Computed values

Within PET-OMAD-S+D3(BJ) (machine-learned potential), Hf2SnS2Se4 in P3m1 (+1.5% equibiaxial strain in (0001)) is found to have an E_strain of 4.229 meV per atom and an average in-plane stress (tensile positive) of 2.013 GPa.
LaPdNiP2 in I-4m2 was studied in HSE06 hybrid DFT, where its lowest ω_opt(Γ) (< 0 if imaginary) equals 95.61 1/cm.
Mn2Bi in P4/nmm was studied in DFT (PBEsol) (remark: not the ground state; doubtful: two programs disagree under PBEsol), where its magnetic moment equals 1.66 Bohr magnetons per atom.
Within HSEsol+SOC, Al4AsSb3 in R3m is found to have a calculated lowest direct bandgap of 0.810 eV.
Within DFT (PBEsol), La2CuAl3 in P3m1 is found to have a theoretical density of 5.105 g cm⁻³, a mean nearest-neighbour (NN) spacing of 2.795 Å, a cell length a of 4.540 Å, a c lattice constant of 7.696 Å and a mean bond length between the La site and its 14 nearest neighbours of 3.340 Å.
YScF6 in Fm-3m was studied in MS-B86bl, where its cell volume per atom equals 19.0 Å^3/atom.
Within DFT (PBEsol), MgCd5HfO8 in Immm is found to have a bulk modulus B of 126 GPa.
Within r2SCAN meta-GGA, TiV2Ru in F-43m is found to have an electronic density of states near the Fermi level (within about 0.2 eV) of 1.137 states/eV per atom, an average band velocity magnitude at EF of 3.772 10⁵ m/s, a ħω_p (directional average) of 6.288 eV and a mean ρ0 × λ over crystal directions of 5.902 10⁻¹⁶ Ω m².
Within HSE06 hybrid DFT, Be2Cd3Se5 in R3m (remark: without LO-TO splitting) is found to have a top zone-centre optical mode of 555 1/cm.
Within r2SCAN meta-GGA, Zr10AgAu in C2/m is found to have a cell volume per atom of 21.9 Å^3/atom.
Within DFT-LDA, Ag3Cu in I4/mmm is found to have a cell volume per atom of 14.9 Å^3/atom.
RbAlAsH in P3m1 was studied in r2SCAN meta-GGA, where its cell length a equals 4.103 Å, its c lattice constant equals 6.304 Å, its theoretical density equals 3.404 g cm⁻³ and its mean nearest-neighbour (NN) spacing equals 2.118 Å.